DFT-r2SCAN predicts that a (10-10)-oriented surface of hexagonal MgAu2Ga (space group #194) has a surface energy per unit area of 1.09 J m⁻².

DFT-r2SCAN gives the (10-1) surface of Ca48HfAl17 (space group P-1) (remark: perhaps lowered by a distortion) a surface energy per unit area of 0.68 J m⁻².